Computed values

According to PBEsol, a (1 1 0)-oriented calcium molybdate surface (space group I4₁/amd, No. 141) (5.2 Å film) has an ionization energy of 7.64 eV.

At the HSE03 level, a (0 1 0)-oriented cotunnite-type europium(II) chloride surface (4.4 Å film) shows an ionization energy of 5.33 eV.

According to LDA, the (010) surface of InGaS2Se (space group Cm) (3.8 Å film) has an ionization energy of 6.02 eV.

According to GAM, a (0 0 1)-oriented GaAlP₂ surface (space group P2₁/m, No. 11) (6.4 Å film) has an ionization energy of 5.55 eV.

At the LDA level, Te replacing Se (site 1 of 3) in a sheet of Hf₂SSe₃ (1 in 18) shows an ionization energy of 5.81 eV.

At the rSCAN level, a (1 0 0)-oriented Ag₂TlAsS₄ surface (space group I222, No. 23) (10.0 Å film) (remark: doubtful: the cells may differ in a second way, such as a distortion that only some of them made, so their differences needn't come from the stated change) shows an ionization energy of 5.42 eV.

According to rVV10, a 2D slab of LaAt₃ (space group Cmcm, No. 63) (2 layers) has an ionization energy of 5.48 eV.

At the MS1 level, a (0 0 1)-oriented ZnVO₃ surface (space group P-1, No. 2) (10.0 Å film) shows an ionization energy of 5.49 eV.

At the PBEsol level, the (100) surface of AuGaSe2 (space group Pna21) (10.1 Å film) shows an ionization energy of 5.37 eV.

At the PBEsol level, a (11-20)-oriented MgCdSeTe surface (space group R3m, No. 160) (11.0 Å film) shows an ionization energy of 5.54 eV.

According to HSE06, a (10-10)-oriented Cu₂FeAlO₄ surface (space group P-3m1, No. 164) (7.3 Å film) (remark: doubtful: this k-mesh is coarse for a metal) has an ionization energy of 5.55 eV.

At the SOGGA level, a (1 0 0)-oriented Mg₂HgZn₂Se₅ surface (space group I-4m2, No. 119) (4.1 Å film) shows an ionization energy of 5.54 eV.

According to PBEsol, a (0 1 0)-oriented InGaP₂ surface (space group Cm, No. 8) (6.0 Å film) has an ionization energy of 5.29 eV.

At the HSE06 level, a (1 0 0)-oriented germania surface (space group Pnma, No. 62) (7.2 Å film) shows an ionization energy of 7.62 eV.

According to r2SCAN, the (100) surface of In3N2P (space group Imm2) (7.4 Å film) has an ionization energy of 5.29 eV.

According to GAM, a (0 1 0)-oriented InGa₃AlSb₅ surface (space group Cm, No. 8) (6.6 Å film) has an ionization energy of 4.60 eV.

According to r2SCAN, a slab cut parallel to the (11-20) plane of CdInSbSe (about 9 Å thick (on the ordered crystal's own axes)) has an ionization energy of 5.28 eV.

At the vdW-DF-C09 level, the (11-20) surface of RbLi2InCl6 (space group R-3) (6.4 Å film) shows an ionization energy of 7.01 eV.

According to r2SCAN, a slab cut parallel to the (11-20) plane of silver indium selenide (about 9 Å thick (on the ordered crystal's own axes), with Te for the outermost Se) has an ionization energy of 5.53 eV.

According to r2SCAN, a slab cut parallel to the (10-10) plane of RbVBr₃ (about 13 Å thick) has an ionization energy of 3.33 eV.

At the r2SCAN+rVV10 level, the (11-20) surface of AlP3 (space group R-3m) (10.6 Å film) shows an ionization energy of 5.19 eV.

At the r2SCAN level, a (1 0 0)-oriented Cs₂AuMnBr₆ surface (space group I4/mmm, No. 139) (3.9 Å film) shows an ionization energy of 6.22 eV.

According to r2SCAN, a neutral F vacancy in a sheet of YFBr2 (36-atom cell) has an ionization energy of 4.45 eV.

At the HSE06 level, a (0 0 1)-oriented pyrite-type lead dioxide surface (space group Pa-3, No. 205) (8.1 Å film) shows an ionization energy of 8.47 eV.